Computed values

BaAu₂ (P6/mmm) by DFT-PBEsol → elastic stiffness constant C13 34.66 GPa, elastic stiffness constant C33 50.28 GPa, elastic stiffness constant C44 21.47 GPa, Poisson's ratio from the Hill-averaged bulk and shear moduli 0.349, longitudinal wave speed cL in a polycrystal 2.678 km s⁻¹, polycrystalline transverse sound velocity 1.291 km s⁻¹
RbLiCoSe₂ (I4̄m2), lattice fixed to that of RbLiCdSe₂ by DFT-PBEsol → elastic stiffness constant C13 3.58 GPa, elastic stiffness constant C33 23.25 GPa, elastic stiffness constant C44 4.56 GPa, largest local magnetic moment (spin contribution) 2.246 Bohr magnetons, Poisson's ratio from the Hill-averaged bulk and shear moduli 0.215, longitudinal wave speed cL in a polycrystal 2.586 km s⁻¹
CsKGe₂P₂ (P3m1) by DFT-PBEsol → elastic stiffness constant C13 20.35 GPa, elastic stiffness constant C33 64.32 GPa, elastic stiffness constant C44 23.96 GPa, median energy of optical transitions 3.434 eV, Poisson's ratio from the Hill-averaged bulk and shear moduli 0.233, longitudinal wave speed cL in a polycrystal 4.194 km s⁻¹
TlZnSbBr6 (P312), on the lattice of TlCdSbBr6 by DFT-PBEsol → elastic stiffness constant C13 8.84 GPa, elastic stiffness constant C33 12.77 GPa, elastic stiffness constant C44 5.65 GPa, Poisson's ratio from the Hill-averaged bulk and shear moduli 0.315, longitudinal wave speed cL in a polycrystal 2.148 km s⁻¹, polycrystalline transverse sound velocity 1.117 km s⁻¹
KIrS2 (P63/mmc) by DFT-HSE06 → elastic stiffness constant C13 40.73 GPa, elastic stiffness constant C33 92.69 GPa, elastic stiffness constant C44 31.02 GPa, Poisson's ratio from the Hill-averaged bulk and shear moduli 0.268, longitudinal wave speed cL in a polycrystal 4.667 km s⁻¹, polycrystalline transverse sound velocity 2.627 km s⁻¹
Ag₂Au (P3̄m1) by DFT-PBEsol → elastic stiffness constant C13 104.8 GPa, elastic stiffness constant C33 208.7 GPa, elastic stiffness constant C44 31.64 GPa, Poisson's ratio from the Hill-averaged bulk and shear moduli 0.389, longitudinal wave speed cL in a polycrystal 3.642 km s⁻¹, polycrystalline transverse sound velocity 1.552 km s⁻¹
NiSiP₂ (P4̄m2) by GAM → elastic stiffness constant C13 88.76 GPa, elastic stiffness constant C33 194.9 GPa, elastic stiffness constant C44 63.69 GPa, Poisson's ratio from the Hill-averaged bulk and shear moduli 0.297, longitudinal wave speed cL in a polycrystal 6.965 km s⁻¹, polycrystalline transverse sound velocity 3.744 km s⁻¹
CuInSiTe₄ (I4̄) by DFT-PBEsol → elastic stiffness constant C13 27.04 GPa, elastic stiffness constant C33 41.88 GPa, elastic stiffness constant C44 25.43 GPa, Poisson's ratio from the Hill-averaged bulk and shear moduli 0.277, longitudinal wave speed cL in a polycrystal 3.089 km s⁻¹, polycrystalline transverse sound velocity 1.714 km s⁻¹
Li2AlBSe4 (I-4) by DFT-PBEsol → elastic stiffness constant C13 41.81 GPa, elastic stiffness constant C33 56.70 GPa, elastic stiffness constant C44 33.27 GPa, Poisson's ratio from the Hill-averaged bulk and shear moduli 0.308, longitudinal wave speed cL in a polycrystal 4.455 km s⁻¹, polycrystalline transverse sound velocity 2.345 km s⁻¹
Fe5BGe2 (I4/mcm) by DFT-PBEsol → elastic stiffness constant C13 100.7 GPa, elastic stiffness constant C33 267.5 GPa, elastic stiffness constant C44 63.84 GPa, largest local magnetic moment (spin contribution) 1.996 Bohr magnetons, Poisson's ratio from the Hill-averaged bulk and shear moduli 0.300, longitudinal wave speed cL in a polycrystal 5.920 km s⁻¹
AgCu2VSe4 (P-42m) by DFT-r2SCAN → elastic stiffness constant C13 15.88 GPa, elastic stiffness constant C33 55.83 GPa, elastic stiffness constant C44 10.88 GPa, Poisson's ratio from the Hill-averaged bulk and shear moduli 0.282, longitudinal wave speed cL in a polycrystal 3.229 km s⁻¹, polycrystalline transverse sound velocity 1.779 km s⁻¹
RbK2Cu3Sb2 (R-3m) by DFT-r2SCAN → elastic stiffness constant C13 15.11 GPa, elastic stiffness constant C33 38.99 GPa, elastic stiffness constant C44 16.53 GPa, Poisson's ratio from the Hill-averaged bulk and shear moduli 0.276, longitudinal wave speed cL in a polycrystal 2.956 km s⁻¹, polycrystalline transverse sound velocity 1.645 km s⁻¹
Ba₄AsTe₂Br (I4/mmm) by DFT-r2SCAN → elastic stiffness constant C13 11.20 GPa, elastic stiffness constant C33 53.31 GPa, elastic stiffness constant C44 11.57 GPa, Poisson's ratio from the Hill-averaged bulk and shear moduli 0.257, longitudinal wave speed cL in a polycrystal 3.285 km s⁻¹, polycrystalline transverse sound velocity 1.879 km s⁻¹
Sc₄WMn₅ (P4/mmm) by DFT-PBEsol → elastic stiffness constant C13 80.25 GPa, elastic stiffness constant C33 131.7 GPa, elastic stiffness constant C44 63.96 GPa, largest local magnetic moment (spin contribution) 2.148 Bohr magnetons, Poisson's ratio from the Hill-averaged bulk and shear moduli 0.287, longitudinal wave speed cL in a polycrystal 5.213 km s⁻¹
AlCrNi₂C (P4/mmm) by DFT-PBEsol → elastic stiffness constant C13 124.5 GPa, elastic stiffness constant C33 499.2 GPa, elastic stiffness constant C44 92.45 GPa, largest local magnetic moment (spin contribution) 0.531 Bohr magnetons, Poisson's ratio from the Hill-averaged bulk and shear moduli 0.291, longitudinal wave speed cL in a polycrystal 7.492 km s⁻¹
VRh (P4/mmm) by DFT-r2SCAN → elastic stiffness constant C13 191.6 GPa, elastic stiffness constant C33 392.5 GPa, elastic stiffness constant C44 123.1 GPa, Poisson's ratio from the Hill-averaged bulk and shear moduli 0.329, longitudinal wave speed cL in a polycrystal 6.364 km s⁻¹, polycrystalline transverse sound velocity 3.214 km s⁻¹